{"formula": "CoCp2 adsorbed on Ge(100)-(2×1), with one H on each dimer atom", "case": "coverage 0.78 per nm², intact", "xc": "r2SCAN+rVV10", "remark": "the gap nearly closes, so it's sensitive to the cell and method", "deformation energy of the surface [eV]": 0.00, "deformation energy of the adsorbate [eV]": 0.00, "interaction energy between the deformed adsorbate and the deformed surface [eV]": -0.51, "non-local dispersion part of the adsorption energy [eV]": -0.40}
{"formula": "BuOH adsorbed on bare Ru(0001)", "case": "coverage 0.99 per nm², intact", "xc": "r2SCAN+rVV10", "deformation energy of the surface [eV]": 0.04, "deformation energy of the adsorbate [eV]": 0.07, "interaction energy between the deformed adsorbate and the deformed surface [eV]": -1.40, "non-local dispersion part of the adsorption energy [eV]": -0.54}
{"formula": "InI₃ on α-cristobalite SiO₂(101) with 4.9 single silanols per nm²", "case": "coverage 0.61 per nm², intact", "xc": "r2SCAN+rVV10", "deformation energy of the surface [eV]": 0.24, "deformation energy of the adsorbate [eV]": 0.09, "interaction energy between the deformed adsorbate and the deformed surface [eV]": -1.51, "non-local dispersion part of the adsorption energy [eV]": -0.35, "adsorption-induced change in zero-point energy [eV]": 0.01, "highest normal-mode wavenumber of the adsorbate in the harmonic approximation [cm-1]": 218}
{"formula": "SiCl₄ on hydroxylated m-HfO₂(1̄11) (2.3 terminal OH, 2.3 bridging OH, 2.3 H₂O per nm²)", "case": "coverage 0.76 per nm², intact", "xc": "r2SCAN+rVV10", "remark": "at best metastable, as a reacted form is lower in r2SCAN+rVV10; a bond of the surface opens", "deformation energy of the surface [eV]": 2.78, "deformation energy of the adsorbate [eV]": 4.09, "interaction energy between the deformed adsorbate and the deformed surface [eV]": -8.34, "non-local dispersion part of the adsorption energy [eV]": -0.64, "adsorption-induced change in zero-point energy [eV]": 0.03, "highest normal-mode wavenumber of the adsorbate in the harmonic approximation [cm-1]": 663}
{"formula": "clean Si-Co-Si trilayer-terminated CoSi₂(111) with adsorbed SiF₄", "case": "coverage 0.91 per nm², intact", "xc": "r2SCAN+rVV10", "remark": "at best metastable, as a reacted form is lower in r2SCAN+rVV10", "deformation energy of the surface [eV]": 0.00, "deformation energy of the adsorbate [eV]": 0.00, "interaction energy between the deformed adsorbate and the deformed surface [eV]": -0.25, "non-local dispersion part of the adsorption energy [eV]": -0.17, "adsorption-induced change in zero-point energy [eV]": 0.01, "highest normal-mode wavenumber of the adsorbate in the harmonic approximation [cm-1]": 1021}
{"formula": "Cr(CO)₆ on an initially clean (100) surface of TiN", "case": "coverage 0.86 per nm², intact", "xc": "r2SCAN+rVV10", "deformation energy of the surface [eV]": 0.90, "deformation energy of the adsorbate [eV]": 2.04, "interaction energy between the deformed adsorbate and the deformed surface [eV]": -4.70, "non-local dispersion part of the adsorption energy [eV]": -0.71}
{"formula": "CoCp2 adsorbed on bare Co(0001)", "case": "coverage 1.19 per nm², intact", "xc": "r2SCAN+rVV10", "remark": "partly dissociated, with a bond stretched by over 18%; at best metastable, as a reacted form is lower in r2SCAN+rVV10", "deformation energy of the surface [eV]": 0.51, "deformation energy of the adsorbate [eV]": 4.42, "interaction energy between the deformed adsorbate and the deformed surface [eV]": -6.87, "non-local dispersion part of the adsorption energy [eV]": -1.06}
{"formula": "AlMe2Cl adsorbed on bare RuO2(110)", "case": "coverage 0.85 per nm², intact", "xc": "r2SCAN+rVV10", "remark": "partly dissociated, with a bond stretched by over 18%; the slab's magnetism is unchecked; the slab's magnetism is probably much exaggerated; at best metastable, as a reacted form is lower in r2SCAN+rVV10", "deformation energy of the surface [eV]": 0.89, "deformation energy of the adsorbate [eV]": 2.96, "interaction energy between the deformed adsorbate and the deformed surface [eV]": -6.86, "non-local dispersion part of the adsorption energy [eV]": -0.56}
{"formula": "TaCl5 adsorbed on a free monolayer of MoS2, with one top S in 16 missing", "case": "coverage 0.72 per nm², intact", "xc": "r2SCAN+rVV10", "deformation energy of the surface [eV]": 0.01, "deformation energy of the adsorbate [eV]": 0.13, "interaction energy between the deformed adsorbate and the deformed surface [eV]": -0.71, "non-local dispersion part of the adsorption energy [eV]": -0.48, "adsorption-induced change in zero-point energy [eV]": 0.01, "highest normal-mode wavenumber of the adsorbate in the harmonic approximation [cm-1]": 419}
{"formula": "RuCp2 adsorbed on a free monolayer of WS2", "case": "coverage 0.72 per nm², intact", "xc": "r2SCAN+rVV10", "deformation energy of the surface [eV]": 0.00, "deformation energy of the adsorbate [eV]": 0.00, "interaction energy between the deformed adsorbate and the deformed surface [eV]": -0.47, "non-local dispersion part of the adsorption energy [eV]": -0.36}
{"formula": "NH₂ bound to hydroxylated α-Al₂O₃(0001), areal density of bridging OH 15.3/nm²", "case": "coverage 0.73 per nm², intact", "xc": "r2SCAN+rVV10", "deformation energy of the surface [eV]": 0.05, "deformation energy of the adsorbate [eV]": 0.01, "interaction energy between the deformed adsorbate and the deformed surface [eV]": -0.47, "non-local dispersion part of the adsorption energy [eV]": -0.09, "adsorption-induced change in zero-point energy [eV]": 0.07, "highest normal-mode wavenumber of the adsorbate in the harmonic approximation [cm-1]": 3450}
{"formula": "MeOH adsorbed on Si0.5Ge0.5(100)-(2×1), with one Cl on each dimer atom", "case": "coverage 0.82 per nm², intact", "xc": "r2SCAN+rVV10", "remark": "one random arrangement of the alloy", "deformation energy of the surface [eV]": 0.17, "deformation energy of the adsorbate [eV]": 0.02, "interaction energy between the deformed adsorbate and the deformed surface [eV]": -0.53, "non-local dispersion part of the adsorption energy [eV]": -0.21, "adsorption-induced change in zero-point energy [eV]": 0.06, "highest normal-mode wavenumber of the adsorbate in the harmonic approximation [cm-1]": 3724}
{"formula": "Ti(NMe2)4 adsorbed on bare bixbyite Y2O3(111)", "case": "coverage 0.52 per nm², intact", "xc": "r2SCAN+rVV10", "deformation energy of the surface [eV]": 0.99, "deformation energy of the adsorbate [eV]": 2.89, "interaction energy between the deformed adsorbate and the deformed surface [eV]": -6.61, "non-local dispersion part of the adsorption energy [eV]": -0.95}
{"formula": "B₂H₆ on the pristine bixbyite In₂O₃ (111) surface", "case": "coverage 0.56 per nm², intact", "xc": "r2SCAN+rVV10", "remark": "at best metastable, as a reacted form is lower in r2SCAN+rVV10", "deformation energy of the surface [eV]": 0.02, "deformation energy of the adsorbate [eV]": 0.03, "interaction energy between the deformed adsorbate and the deformed surface [eV]": -0.66, "non-local dispersion part of the adsorption energy [eV]": -0.23}
{"formula": "Hf(NEtMe)4 adsorbed on bare cubic TaN(100), distorted", "case": "coverage 0.65 per nm², intact", "xc": "r2SCAN+rVV10", "remark": "the thin slab distorts; the surface is metastable, as it has a lower form", "deformation energy of the surface [eV]": 0.79, "deformation energy of the adsorbate [eV]": 2.61, "interaction energy between the deformed adsorbate and the deformed surface [eV]": -7.32, "non-local dispersion part of the adsorption energy [eV]": -1.56}
{"formula": "ZrCl₄ on the bare titanium (0001) surface", "case": "coverage 0.84 per nm², intact", "xc": "r2SCAN+rVV10", "remark": "partly dissociated, with a bond stretched by over 18%; may include a change of the slab's magnetic state; the slab's magnetism is unchecked; the slab's magnetism is probably much exaggerated; at best metastable, as a reacted form is lower in r2SCAN+rVV10", "deformation energy of the surface [eV]": 1.04, "deformation energy of the adsorbate [eV]": 4.60, "interaction energy between the deformed adsorbate and the deformed surface [eV]": -10.48, "non-local dispersion part of the adsorption energy [eV]": -0.68, "adsorption-induced change in zero-point energy [eV]": 0.01, "highest normal-mode wavenumber of the adsorbate in the harmonic approximation [cm-1]": 309}
{"formula": "SiH₃(NiPr₂) on an initially clean (110) surface of NiAl", "case": "coverage 1.08 per nm², intact", "xc": "r2SCAN+rVV10", "remark": "partly dissociated, with a bond stretched by over 18%", "deformation energy of the surface [eV]": 0.42, "deformation energy of the adsorbate [eV]": 1.90, "interaction energy between the deformed adsorbate and the deformed surface [eV]": -3.96, "non-local dispersion part of the adsorption energy [eV]": -0.62}
{"formula": "MeCHO adsorbed on β-Si3N4(0001) with 6.0 NH2 and 6.0 NH per nm²", "case": "coverage 0.67 per nm², intact", "xc": "r2SCAN+rVV10", "remark": "at best metastable, as a reacted form is lower in r2SCAN+rVV10", "deformation energy of the surface [eV]": 0.01, "deformation energy of the adsorbate [eV]": 0.00, "interaction energy between the deformed adsorbate and the deformed surface [eV]": -0.44, "non-local dispersion part of the adsorption energy [eV]": -0.18}
{"formula": "SiMe2Cl2 adsorbed on bare W(110)", "case": "coverage 0.88 per nm², intact", "xc": "r2SCAN+rVV10", "remark": "at best metastable, as a reacted form is lower in r2SCAN+rVV10", "deformation energy of the surface [eV]": 0.08, "deformation energy of the adsorbate [eV]": 0.03, "interaction energy between the deformed adsorbate and the deformed surface [eV]": -0.95, "non-local dispersion part of the adsorption energy [eV]": -0.51}
{"formula": "RuCp2 adsorbed on bare Si(100), with buckled dimers (p(2×2))", "case": "coverage 0.85 per nm², intact", "xc": "r2SCAN+rVV10", "remark": "partly dissociated, with a bond stretched by over 18%", "deformation energy of the surface [eV]": 0.45, "deformation energy of the adsorbate [eV]": 4.31, "interaction energy between the deformed adsorbate and the deformed surface [eV]": -6.96, "non-local dispersion part of the adsorption energy [eV]": -0.58}
{"formula": "SiH2Me2 adsorbed on bare Cu(111)", "case": "coverage 1.14 per nm², intact", "xc": "r2SCAN+rVV10", "deformation energy of the surface [eV]": 0.06, "deformation energy of the adsorbate [eV]": 1.34, "interaction energy between the deformed adsorbate and the deformed surface [eV]": -2.18, "non-local dispersion part of the adsorption energy [eV]": -0.41}
{"formula": "H2S adsorbed on graphite(0001)", "case": "coverage 0.77 per nm², intact", "xc": "r2SCAN+rVV10", "deformation energy of the surface [eV]": 0.00, "deformation energy of the adsorbate [eV]": 0.00, "interaction energy between the deformed adsorbate and the deformed surface [eV]": -0.19, "non-local dispersion part of the adsorption energy [eV]": -0.12, "adsorption-induced change in zero-point energy [eV]": 0.03, "highest normal-mode wavenumber of the adsorbate in the harmonic approximation [cm-1]": 2701}
{"formula": "GaEt3 adsorbed on hydroxylated monoclinic ZrO2(-111), with 4.5 bridging OH per nm²", "case": "coverage 0.75 per nm², intact", "xc": "r2SCAN+rVV10", "remark": "a bond of the surface opens", "deformation energy of the surface [eV]": 0.64, "deformation energy of the adsorbate [eV]": 0.49, "interaction energy between the deformed adsorbate and the deformed surface [eV]": -2.72, "non-local dispersion part of the adsorption energy [eV]": -0.55}
{"formula": "ClF₃ on an initially clean (100) surface of MgO", "case": "coverage 0.71 per nm², intact", "xc": "r2SCAN+rVV10", "remark": "at best metastable, as a reacted form is lower in r2SCAN+rVV10", "deformation energy of the surface [eV]": 0.56, "deformation energy of the adsorbate [eV]": 0.60, "interaction energy between the deformed adsorbate and the deformed surface [eV]": -3.09, "non-local dispersion part of the adsorption energy [eV]": -0.22, "adsorption-induced change in zero-point energy [eV]": 0.02, "highest normal-mode wavenumber of the adsorbate in the harmonic approximation [cm-1]": 585}